With PBE, we obtain for YScF6 (Imma) a net magnetic moment μ of 0.0 μ_B/atom. With PBE, we obtain for KCu2NbSe4 (Ama2) a net magnetic moment μ of 0.0 μ_B/atom. With r2SCAN+rVV10, we obtain for rhombohedral calcium zirconium nitride (Ca₂ZrN₂) (R3̄m) a net magnetic moment μ of 0.0 μ_B/atom. With r2SCAN+rVV10, we obtain for cubic Ca₃AsCl₃ (Pm3̄m) a net magnetic moment μ of 0.0 μ_B/atom. Calculations on LiGeSiN3 (Cc) with r2SCAN yield a net magnetic moment μ of 0.0 μ_B/atom. Calculations on trigonal copper tantalum niobium selenide (Cu₂TaNbSe₄) (P3m1) with r2SCAN+rVV10 yield a net magnetic moment μ of 0.0 μ_B/atom. Calculations on rhombohedral vanadium carbide (V₃C₂) (R3̄m) with r2SCAN yield a net magnetic moment μ of 0.0 μ_B/atom. Calculations on NdCrB2S (P3m1) with PBE (remark: 4f moments left out) yield a net magnetic moment μ of 0.0 μ_B/atom. With r2SCAN+U+rVV10, we obtain for MnTi2Br6 (P-31m) a net magnetic moment μ of 0.0 μ_B/atom. Calculations on K4PdP2Br2 (Cmcm) with r2SCAN+rVV10 yield a net magnetic moment μ of 0.0 μ_B/atom. Calculations on triclinic La₂O₂NF (P1̄) with r2SCAN yield a net magnetic moment μ of 0.0 μ_B/atom. With PBE, we obtain for VSn2 (Fddd) a net magnetic moment μ of 0.0 μ_B/atom. With PBE, we obtain for trigonal lanthanum dioxymonocyanamide (P3̄m1) a net magnetic moment μ of 0.0 μ_B/atom. With r2SCAN, we obtain for SrMnP2 (Cccm) a net magnetic moment μ of 0.0 μ_B/atom. Calculations on orthorhombic LaFe₂PN (Cmcm) with r2SCAN yield a net magnetic moment μ of 0.0 μ_B/atom. Calculations on O1-nickel dioxide (P3̄m1) with r2SCAN+U yield a net magnetic moment μ of 0.0 μ_B/atom. With PBEsol, we obtain for tetragonal rubidium nickel selenide (Rb₂Ni₅Se₅) (I4/m) a net magnetic moment μ of 0.0 μ_B/atom. Calculations on tetragonal sodium yttrium vanadium oxide (NaYVO₄) (P4/nmm) with r2SCAN+U yield a net magnetic moment μ of 0.0 μ_B/atom. Calculations on rhombohedral sodium cadmium chloride (NaCdCl₃) (R3̄m) with vdW-DF3-opt2 yield a net magnetic moment μ of 0.0 μ_B/atom. Calculations on MnBr2 (C2/m) with r2SCAN+U (remark: the magnetic order is undecided) yield a net magnetic moment μ of 1.0 μ_B/atom. Calculations on tetragonal yttrium tantalum nitride (Y₃Ta₂N₆) (I4/mmm) with r2SCAN yield a net magnetic moment μ of 0.0 μ_B/atom. Calculations on monoclinic HoAu₃ intermetallic (C2/m) with r2SCAN (remark: 4f moments left out) yield a net magnetic moment μ of 0.0 μ_B/atom. Calculations on tetragonal lithium rhodium phosphide (LiRh₂P₂) (I4/mmm) with r2SCAN yield a net magnetic moment μ of 0.0 μ_B/atom. Calculations on VWO4 (I41md) with r2SCAN+rVV10 yield a net magnetic moment μ of 0.5 μ_B/atom. With PBE, we obtain for tetragonal potassium iron arsenide (KFeAs) (P4/nmm) a net magnetic moment μ of 0.0 μ_B/atom. With r2SCANh, we obtain for rhombohedral beryllium indium iridium sulfide (Be₄In₅Ir₃S₁₆) (R3̄m) a net magnetic moment μ of 0.0 μ_B/atom. Calculations on hexagonal rubidium thallium chromium selenide (Rb₃Tl₃Cr₂Se₆) (P6̄2m) with PBE yield a net magnetic moment μ of 0.0 μ_B/atom. With r2SCAN, we obtain for orthorhombic hafnium nickel phosphide (Hf₂Ni₂P) (Cmcm) a net magnetic moment μ of 0.1 μ_B/atom. With r2SCAN, we obtain for AgO (Pm-3n) a net magnetic moment μ of 0.0 μ_B/atom. Calculations on GeSiO4 (I41md) with r2SCAN yield a net magnetic moment μ of 0.0 μ_B/atom. Calculations on Co4O(PO4)2Cl (Pmn21) with r2SCAN+U yield a net magnetic moment μ of 0.0 μ_B/atom. With r2SCAN, we obtain for tetragonal LiHfIrSn intermetallic (P4mm) a net magnetic moment μ of 0.0 μ_B/atom.